DFT results

formula	space group	theory	result
Ti2TaCo6Ge3	I4/mmm	r²SCAN	magnetic moment per atom 0.6 μB/atom
Mn3ReN4	Cmcm	r²SCAN	formation energy per atom -0.4 eV atom⁻¹